DFT results

AlNbTe4, two-dimensional crystal by PBEsol → N(E) within ~0.4 eV of EF 0.427 states/eV per atom
hexagonal close-packed zinc by LDA → N(E) within ~0.4 eV of EF 0.217 states/eV per atom
WVS4 (P-6m2, No. 187) by TPSS → N(E) within ~0.4 eV of EF 0.206 states/eV per atom, spin polarization near EF -31.91 %, maximum local spin moment 0.782 μB
Hf3InN4 (Pm-3m), Sc substituting for Hf, 1 in 24 by r²SCAN (remark: doubtful) → N(E) within ~0.4 eV of EF 0.331 states/eV per atom
Ag3Cu3Sn2 (Pmm2), In substituting for Sn (site 1 of 2), 25% In by r²SCAN+rVV10 → N(E) within ~0.4 eV of EF 0.263 states/eV per atom
TaMoS4, Sb substituting for Mo in a sheet, 16.7% Sb by PBE → N(E) within ~0.4 eV of EF 0.315 states/eV per atom
InAl3N3P (Cm, No. 8), V_N^0 (site 2 of 3), 24-atom host supercell by PBEsol → N(E) within ~0.4 eV of EF 0.148 states/eV per atom
Mg6CuSn (Amm2, No. 38) by PBE → N(E) within ~0.4 eV of EF 0.393 states/eV per atom
Zr2InC MAX phase, N_C, 1 in every 8 substituted by LAK → N(E) within ~0.4 eV of EF 0.272 states/eV per atom
PdNi (C2/m, No. 12), Ag_Ni, with 12.5% silver by PBE → N(E) within ~0.4 eV of EF 1.365 states/eV per atom, spin polarization near EF -62.60 %, net μ_spin per cell 7.27 μB, maximum local spin moment 0.817 μB
FeCoNi (P3m1, No. 156) by r²SCAN → N(E) within ~0.4 eV of EF 0.948 states/eV per atom, spin polarization near EF -72.48 %, maximum local spin moment 2.897 μB
ordered Hf0.6Zr0.4C (R-3m, No. 166), P_C (next to 6 Zr), with 20% phosphorus by PBE → N(E) within ~0.4 eV of EF 0.176 states/eV per atom
LiRuZn2 (Fm-3m, No. 225), Ru_Li^0, 32-atom host supercell by r²SCAN → N(E) within ~0.4 eV of EF 0.560 states/eV per atom
iridium oxide (P42/mnm, No. 136), Cr_Ir, 1 in every 8 substituted by PBEsol → N(E) within ~0.4 eV of EF 0.439 states/eV per atom, spin polarization near EF 8.11 %, maximum local spin moment 1.748 μB
ThCoSi3 (I4mm, No. 107), Th_Co^0, 25-atom host supercell by LDA → N(E) within ~0.4 eV of EF 0.564 states/eV per atom
ZrTaB2 (R-3m, No. 166) by optB88-vdW → N(E) within ~0.4 eV of EF 0.347 states/eV per atom